Calculated properties

Q: What does DFT (r2SCAN) give for Sc4CoCu3 (P4/mmm, tetragonal)?
A: The elastic constant C13 is 68.94 GPa, the elastic constant C33 is 149.4 GPa, the elastic constant C44 is 50.22 GPa, the orbital moment of the most magnetic element is 0.033 μB, the Poisson's ratio (Hill average) is 0.287 and the longitudinal speed of sound in a polycrystal is 5.465 km/s.

Task: estimate the rev-vdW-DF2 result for Rb2TlGaCl6 (P4/mmm, tetragonal).
Answer: density of states within about 0.2 eV of the Fermi level 0.191 states/eV per atom